DFT results

Task: estimate the HSE06 result for wurtzite-structure AlN with an overall cation-site La fraction of 8.33% and the dopants placed only in every other basal plane (stress-free, Al44La4N48 cell) (remark: the same calculation in r2SCAN+rVV10 missed its lab check).
Answer: ε∞,⊥ 4.55 and high-frequency relative permittivity ε∞ along c 4.63

Q: What does r²SCAN give for In-doped wurtzite GaN with In on 8.33% of cation sites ((0001) film at +1% biaxial strain, one quasi-random Ga44In4N48 cell) (remark: the same calculation in r2SCAN+rVV10 missed its lab check)?
A: The ε∞,⊥ is 5.64 and the high-frequency relative permittivity ε∞ along c is 5.72.

Task: estimate the r2SCAN+rVV10 result for wz-AlN with La on 16.7% of all cation sites, added plane by plane to adjacent (0001) layers (stress-free, Al40La8N48 cell) (remark: this method missed its lab check).
Answer: ε∞,⊥ 5.55 and high-frequency relative permittivity ε∞ along c 5.16

Q: What does GGA-PBEsol give for (Zn, Ti)-codoped w-GaN with Zn on 16.7% and Ti on 16.7% of cation sites ((0001) film at -2% biaxial strain, one quasi-random Ga32Zn8Ti8N48 cell) (remark: the same calculation in r2SCAN+rVV10 missed its lab check)?
A: The ε∞,⊥ is 6.72 and the high-frequency relative permittivity ε∞ along c is 7.07.

Task: estimate the LDA result for (Mg, Ti)-codoped w-GaN with Mg on 8.33% and Ti on 8.33% of cation sites (stress-free, one quasi-random Ga40Mg4Ti4N48 cell) (remark: the same calculation in r2SCAN+rVV10 missed its lab check).
Answer: ε∞,⊥ 5.96 and high-frequency relative permittivity ε∞ along c 6.25

Task: estimate the GGA-PBEsol result for Y-doped wurtzite Al0.83Sc0.17N with Y on 8.33% of cation sites (stress-free, one quasi-random Al36Sc8Y4N48 cell) (remark: the same calculation in r2SCAN+rVV10 missed its lab check).
Answer: ε∞,⊥ 5.28 and high-frequency relative permittivity ε∞ along c 5.53

Task: estimate the r2SCAN+rVV10 result for wurtzite AlN with In on 33.3% of the cation sites (stress-free, one quasi-random Al32In16N48 cell) (remark: this method missed its lab check).
Answer: ε∞,⊥ 5.01 and high-frequency relative permittivity ε∞ along c 5.23

Task: estimate the r2SCAN+rVV10 result for B-doped wurtzite GaN with B on 6.25% of cation sites (stress-free, one quasi-random Ga45B3N48 cell) (remark: this method missed its lab check).
Answer: ε∞,⊥ 5.38 and high-frequency relative permittivity ε∞ along c 5.55

Q: What does r2SCAN+rVV10 give for (In, Gd)-codoped w-AlN with In on 12.5% and Gd on 12.5% of cation sites (stress-free, one quasi-random Al36In6Gd6N48 cell) (remark: this method missed its lab check)?
A: The ε∞,⊥ is 4.99 and the high-frequency relative permittivity ε∞ along c is 5.16.

Task: estimate the GGA-PBEsol result for Y-doped wurtzite GaN with Y on 25% of cation sites (stress-free, one quasi-random Ga36Y12N48 cell) (remark: the same calculation in r2SCAN+rVV10 missed its lab check).
Answer: ε∞,⊥ 6.43 and high-frequency relative permittivity ε∞ along c 6.52

Q: What does r²SCAN give for wurtzite AlN with Zn on 8.33% of the cation sites and Ti on 8.33% of the cation sites ((0001) film at -3% biaxial strain, one quasi-random Al40Zn4Ti4N48 cell) (remark: the same calculation in r2SCAN+rVV10 missed its lab check)?
A: The ε∞,⊥ is 4.64 and the high-frequency relative permittivity ε∞ along c is 5.08.

Task: estimate the GGA-PBEsol result for Sc-doped wurtzite GaN with Sc on 25% of cation sites ((0001) film at -3% biaxial strain, one quasi-random Ga36Sc12N48 cell) (remark: the same calculation in r2SCAN+rVV10 missed its lab check).
Answer: ε∞,⊥ 6.04 and high-frequency relative permittivity ε∞ along c 6.33